DFT results

| compound | system | theory | remark | result |
|---|---|---|---|---|
| free-standing (101) slab of tetragonal (P42/nmc) Hf$_{0.5}$Zr$_{0.5}$O$_2$ with 6 cation layers | indexed on a 3.6 × 3.6 × 5.2 Å cell, Hf and Zr in alternate planes, bare, doped with 1 La for Hf and 1 interstitial H per 45 Å² cell, dopants in the second cation layer | r²SCAN on r²SCAN+rVV10 geometries | not checked against measurements; the doped film is only metastable | solution energy relative to hexagonal La$_2$O$_3$, H$_2$O and monoclinic HfO$_2$ -0.180 eV per La; dopant-induced shift in the vacuum-level step ΔE$_{vac}$ (dopant side minus far side) 0.03 eV |
| substrate-free HfO$_2$ film 6 cation layers thick, cut parallel to the ($\bar{1}$11) plane of the monoclinic P21/c crystal | bare, doped with 1 La for Hf and 1 F for O per 44 Å² cell, dopants in the outermost cation layer | r²SCAN on r²SCAN+rVV10 geometries | not checked against measurements | solution energy (taking up hexagonal La2O3 and HF and giving off monoclinic HfO2 and H2O) -2.445 eV per La; dopant-induced shift in the vacuum-level step ΔE$_{vac}$ (dopant side minus far side) -0.99 eV |